Task: estimate the RPBE//rev-vdW-DF2 result for the elementary step CH2C(C)CH* + * → CH2C(C)C* + H* on Ru(0001).
Answer: activation energy from the adsorbed reactant 0.88 eV

Task: estimate the HSE06 result for Re-doped 2H-MoTe2 monolayer (free-standing) with Re replacing Mo and a neighbouring adsorbed H atom (remark: the same atoms are lower as another defect; a hybrid suits the metal reservoir poorly; not checked against measurements).
Answer: formation energy when neutral (from hcp Re, H2 gas and bcc Mo) 2.68 eV

Q: What does rev-vdW-DF2//r2SCAN+rVV10 give for a full inhibitor layer of benzoic acid (bound by PhCOOH → C7H5O2* + ½ H2) on bare Mo(110) (1.54 nm² cell, 2.0 molecules per nm²) (remark: r2SCAN+rVV10 missed its lab check on layers' densities and losses)?
A: The reaction energy per molecule, averaged over the layer is -4.29 eV and the reaction energy for re-adsorption of the most weakly bound molecule is -4.76 eV.

Task: estimate the optB88-vdW//rev-vdW-DF2 result for the reaction cyclo[C(CH2CH3)CH2CH2CH2CH]* → cyclo[C(CH2CH3)CH2CH2CHCH]* + H* on Al-terminated RuAl(100) (remark: the same calculation in rev-vdW-DF2 missed its lab check).
Answer: activation energy from the adsorbed reactant 0.89 eV and energy of the activated complex relative to the reactant in the gas phase -0.22 eV

Task: estimate the ωB97M-V//ωB97X-D3(BJ) result for gaseous Ti(NMe2)4 (name: tetrakis(dimethylamido)titanium (TDMAT)).
Answer: cation energy change on optimisation from the neutral molecule's geometry -0.73 eV

Q: What does HSE06 + Boltzmann transport with a constant relaxation time give for orthorhombic Cu3Al in No. 59 (at the r2SCAN equilibrium geometry, lattice constants ordered a < c < b) (remark: the same calculation in r2SCAN missed its lab check on Hall coefficients for a constant mean free path)?
A: The weak-field ordinary Hall coefficient at 295 K with the magnetic field along the a axis is 1.29 ×10⁻¹⁰ m³/C, the ordinary low-field Hall coefficient R_H for B ∥ b at 295 K (negative for electrons) is 0.034 ×10⁻¹⁰ m³/C, the ordinary weak-field Hall coefficient at 295 K with the field along the c axis (negative for electron-like carriers) is 0.119 ×10⁻¹⁰ m³/C and the low-field ordinary Hall constant at 295 K, averaged over field directions (positive if hole-like) is 0.482 ×10⁻¹⁰ m³/C.

Task: estimate the HSE06 on r2SCAN+rVV10 geometries result for Zr-for-Al substitution at the (11-20) 180° domain wall of wurtzite-structure AlN ((11-20) armchair IDB, defect in the +1 charge state, 107 Å² of wall per defect, wall constrained to stay flat while moving) (remark: not checked against measurements; uncorrected for its images' field, which can attract the wall).
Answer: barrier to the wall stepping through the defect in the more favorable direction 1.711 eV, energy barrier for the domain wall to step through the defect in the harder direction 1.711 eV, overall energy barrier for the domain wall to pass the defect, easier direction 2.082 eV and E_a for domain-wall motion past the defect (overall, hard direction) 2.082 eV

Task: estimate the r2SCAN+rVV10 result for the reaction Ni(NH2)* + Cl* → Ni vacancy + NiCl(NH2)(g) at a top Ni atom (originally bonded to 5 Cl) on (10-14) NiCl2 surface (1.44 nm² supercell) (remark: not checked against measurements).
Answer: energy cost of releasing the etch product from the surface into the gas phase 3.65 eV

Q: What does optB86b-vdW on r2SCAN geometries give for Si diffusion via vacancies in tetragonal dimolybdenum nitride in No. 141 (occupying the Mo lattice site, associated with a missing Mo atom) (remark: not checked against measurements; the host's order may not be its lowest; the perfect host can distort, which makes this less sure; activation energies built on it missed their lab check)?
A: The migration energy for three-dimensional diffusion is 2.31 eV and the energy of the highest solute–vacancy exchange transition state above the lowest-energy solute–vacancy pair is 2.31 eV.

Q: What does scalar-relativistic Hartree-Fock give for a free pair of neutral hydrogen and lanthanum atoms (lowest-lying state found, measured from the free-atom dissociation limit) (remark: not checked against measurements)?
A: The interaction energy at a separation of 0.05 Å is 10550.5 eV, the interaction energy at a separation of 0.07 Å is 6581.3 eV, the interaction energy at a separation of 0.1 Å is 3819.8 eV, the interaction energy at a separation of 0.125 Å is 2654.4 eV, the interaction energy at a separation of 0.15 Å is 1951.4 eV and the interaction energy at a separation of 0.2 Å is 1169.1 eV.

Task: estimate the ωB97X-D3(BJ) result for the gas-phase protolysis WOCl4 + (CH3)3CNH2 → WO((CH3)3CNH)Cl3 + HCl.
Answer: length of the new tungsten–nitrogen bond in the first reaction product 1.89 Å, Mayer bond order of the new W-N bond in the first product 1.36, Hirshfeld charge of W in the first product 0.68 e, r(H–Cl) for the bond formed in the second product 1.28 Å and BO_Mayer(H–Cl) of the new bond in product 2 0.99

Q: What does PBEsol on r2SCAN geometries give for Cu diffusion via vacancies in hexagonal hafnium diboride in No. 191 (occupying the Hf lattice site, associated with a missing Hf atom) (remark: not checked against measurements; an upper bound; activation energies built on it missed their lab check)?
A: The activation energy for migration within the (001) plane is 4.61 eV, the upper bound on the barrier to 3D long-range migration, E_m is 8.83 eV and the energy of the highest solute–vacancy exchange transition state above the lowest-energy solute–vacancy pair is 0.19 eV.

Q: What does rev-vdW-DF2//r2SCAN+rVV10 give for the reaction OH(surface) + HBr(g) → Br(surface) + H2O(g) on amorphous HfO2 with 5.0 Br per nm² put in place of OH, relative to a starting surface with 6.7 OH per nm² (1.20 nm² supercell) (remark: not checked against measurements; a rebuilt layer, which a real surface needn't reach; one patch of a glass that a learned potential made)?
A: The average reaction energy from zero to this coverage is -0.23 eV and the mean energy change of the reaction on going from 3.3 nm⁻² to this coverage is 0.12 eV.

Q: What does LC-ωPBE-D3(BJ)/SMD//B3LYP-D4 give for H3PO4-mediated Ga–O bond scission in the Ga2O3 model cluster Ga(OH)2(H2O)-OGa(OH)2(H2O) in water (3 additional explicit water molecules, 1 M etchant, pathway in which the metal first binds the incoming group) (remark: this method missed its lab check; the change with temperature is unreliable; the metal has fewer neighbors than in many solids, so may react far more easily than its film; the metal may hold too few waters; ωB97M-V's barriers on metals are below measured ones; forms with a further bridge, which can be much lower, were left out)?
A: The log10(k_Eyring/s⁻¹) per bond at 80 °C with 1 mol/L etchant is 8.4 and the log10(k_Eyring/s⁻¹) per bond at 160 °C with 1 mol/L etchant is 7.8.

Task: estimate the transition-state theory on ωB97M(2)//PBE0-D3(BJ) with Lindemann falloff result for the gas-phase reaction SiCl3OCH(CH2N(CH3)2)(CH3) → CH3N(CH3)CH2C(CH3)O + SiHCl3 (remark: the same calculation in ωB97M-V missed its lab check on main-group rates).
Answer: log10(k_uni/s⁻¹) at 300 °C, 100 Pa N2 buffer gas -10.6

Task: estimate the r2SCAN+rVV10 result for ZB ZnO containing 25% calcium (cation basis) (cell and ions relaxed to zero stress, single Zn36Ca12O48 SQS cell).
Answer: volume per cation 25.67 Å^3

Task: estimate the r2SCAN-D4//ωB97X-D3(BJ) result for gaseous TiI (name: titanium monoiodide) (remark: the doublet is spin-contaminated, so the true gap may differ much).
Answer: doublet–quartet electronic energy gap (E_D − E_Q) 0.62 eV

Q: What does HSE06 on r2SCAN+rVV10 geometries give for B1-phase Al0.83Sc0.17N with Ga occupying 50% of cation sites (cell and ions relaxed to zero stress, single Ga24Al16Sc8N48 SQS cell) (remark: this method missed its lab check)?
A: The calculated E_gap (counting any defect levels) is 3.2 eV.

Q: What does r2SCAN give for an In atom (neighbours O at 2.08, 2.12, 2.13, 2.16 and 2.28 Å; nearest metal Ga at 3.09 Å; 2.58 Å from the defect) at interstitial H (charge +1; as a hydroxyl; nearest metals Ga at 2.4 Å, Zn at 2.6 Å, In at 2.6 Å, Ga at 2.7 Å and Zn at 2.9 Å) in amorphous oxide with a metal composition of In:Ga:Zn = 1:3:2 (remark: not checked against measurements; a learned potential made the glass; without the cell's charged background, about 0.2 eV higher per unit of positive charge; with the core hole its sign may differ)?
A: The In 1s BE shift (initial state only) vs. mean In BE of the defect-free film is 0.50 eV and the In 1s BE shift (initial state only, same atom, defective minus pristine) is 0.35 eV.

Q: What does RPBE//rev-vdW-DF2 give for the splitting of MoO(OH)* into MoO* and OH* on the Mo5Si3(110) surface with silicon as the outermost layer (remark: only an estimate, as no saddle converged)?
A: The activation energy from the adsorbed reactant is 0.42 eV.

Q: What does rev-vdW-DF2//r2SCAN+rVV10 give for adsorbed HfCl4 on β-Ga2O3(010) after fluorination to 2.9 terminal plus 8.7 bridging F per nm² (associative (non-dissociative) adsorption at 0.73 nm⁻²) (remark: not checked against measurements; the surface is metastable, as it has a lower form; at best metastable, as a reacted form is lower in r2SCAN+rVV10; a bond of the surface opens)?
A: The adsorption energy (negative if bound) is -1.60 eV.

Task: estimate the r2SCAN result for an O atom (bonded to 3 In and 1 Zn; 3.48 Å from the defect) at interstitial H (charge +1; as a hydroxyl; nearest metals In at 2.6 Å, Zn at 2.7 Å, In at 2.7 Å, In at 2.7 Å and In at 2.8 Å) in amorphous oxide with a metal composition of In:Ga:Zn = 2:1:2 (remark: such values missed their lab check; a learned potential made the glass).
Answer: ¹⁷O quadrupolar coupling constant C_Q -2.58 MHz and asymmetry parameter of the nuclear quadrupole interaction 0.29

Q: What does ωB97M-V//ωB97X-D3(BJ) give for the gas-phase dissociation TeO2 → TeO + O (remark: not checked against measurements)?
A: The energy required to break the bond at T = 0 K is 3.57 eV.

Task: estimate the HSE06 result for regular O site near the interface between amorphous In3GaZn2O8 and amorphous Al2O3 on top of it (3.9 Å into the amorphous In3GaZn2O8 from interface 1, total charge +1, reaction: O-H → H on another O, sought towards the channel's middle) (remark: one path at one site in one model; may include a change elsewhere in the stack; more than one step, with one saddle converged; not checked against measurements).
Answer: barrier for the forward reaction 0.62 eV